Computed values

Rb2TeSe4 [C2/m, monoclinic]
functional: r2SCAN+rVV10
highest phonon frequency: 257 cm-1
mean phonon frequency: 103 cm-1
Debye temperature of the mean phonon frequency: 198 K
widest phonon gap: 87 cm-1
zero point energy: 19.2 meV/atom
isochoric specific heat at 298 K: 0.277 J/(g K)

CuNbO3F [P-1, triclinic]
functional: r2SCAN
highest phonon frequency: 1003 cm-1
highest longitudinal phonon frequency at gamma: 1003 cm-1
mean phonon frequency: 353 cm-1
Debye temperature of the mean phonon frequency: 677 K
widest phonon gap: 113 cm-1
zero point energy: 65.6 meV/atom

InOCl [Pmmn, orthorhombic]
functional: r2SCAN+rVV10
highest phonon frequency: 641 cm-1
mean phonon frequency: 259 cm-1
Debye temperature of the mean phonon frequency: 496 K
widest phonon gap: 0 cm-1
zero point energy: 48.1 meV/atom
isochoric specific heat at 298 K: 0.385 J/(g K)

Gd3YO6 [R-3, rhombohedral]
functional: r2SCAN
highest phonon frequency: 625 cm-1
mean phonon frequency: 295 cm-1
Debye temperature of the mean phonon frequency: 565 K
widest phonon gap: 15 cm-1
zero point energy: 54.8 meV/atom
isochoric specific heat at 298 K: 0.314 J/(g K)